{"compound": "MoTa3", "space_group": "#11", "system": "(010) slab, 6.9 Å slab", "method": "r2SCAN", "average nearest-neighbor distance ⟨d_NN⟩ [Å]": 2.712, "slab thickness between the outermost nuclei [Å]": 4.600, "closest atom–atom distance [Å]": 2.694}
{"compound": "L10 FeNi", "system": "(110) slab, 8.7 Å slab", "method": "PBEsol", "average nearest-neighbor distance ⟨d_NN⟩ [Å]": 2.449, "slab thickness between the outermost nuclei [Å]": 7.014, "closest atom–atom distance [Å]": 2.430}
{"compound": "ordered Zr0.5Ti0.5C", "space_group": "#166", "system": "(11-20) slab, 6.4 Å slab", "method": "r2SCAN", "average nearest-neighbor distance ⟨d_NN⟩ [Å]": 2.057, "slab thickness between the outermost nuclei [Å]": 4.777, "closest atom–atom distance [Å]": 2.015}
{"compound": "LiSe2TlZn", "space_group": "#12", "system": "(010) slab, 8.3 Å slab", "method": "HSE06", "average nearest-neighbor distance ⟨d_NN⟩ [Å]": 2.538, "slab thickness between the outermost nuclei [Å]": 6.781, "closest atom–atom distance [Å]": 2.359}
{"compound": "GaPt2Y", "space_group": "#194", "system": "(10-10) slab, 11.3 Å slab", "method": "r2SCAN", "average nearest-neighbor distance ⟨d_NN⟩ [Å]": 2.642, "slab thickness between the outermost nuclei [Å]": 9.720, "closest atom–atom distance [Å]": 2.530}
{"compound": "Cl2Cs2F2Pb", "space_group": "#139", "system": "(100) slab, 7.3 Å slab", "method": "HSE06", "average nearest-neighbor distance ⟨d_NN⟩ [Å]": 2.795, "slab thickness between the outermost nuclei [Å]": 4.826, "closest atom–atom distance [Å]": 2.320}
{"compound": "Br6LiRb2Rh", "space_group": "#164", "system": "(10-10) slab, 12.6 Å slab", "method": "HSE06", "average nearest-neighbor distance ⟨d_NN⟩ [Å]": 2.707, "slab thickness between the outermost nuclei [Å]": 10.49, "closest atom–atom distance [Å]": 2.493}
{"compound": "Au2InY", "space_group": "#194", "system": "(11-20) slab, 9.4 Å slab", "method": "r2SCAN", "average nearest-neighbor distance ⟨d_NN⟩ [Å]": 2.873, "slab thickness between the outermost nuclei [Å]": 7.627, "closest atom–atom distance [Å]": 2.816}